Computed values

| formula | space group | theory | result | experimental value |
|---|---|---|---|---|
| GGG garnet | - | optB88-vdW | spin magnetic moment of Gd 6.83 μB | - |
| corundum-type dititanium trioxide | R-3c, no. 167 | optB88-vdW | formation enthalpy -3.19 eV/atom | formation enthalpy -1520 kJ/mol (298 K) |